Simulation summary

Task: estimate the r2SCAN meta-GGA result for Sr3Cu3ZnH (R3m).
Answer: volume 23.8 Å³ per atom